## In2SnO [P63/mmc]
MACE-MPA-0 (machine-learned potential) results
enthalpy of formation: -0.51 eV per atom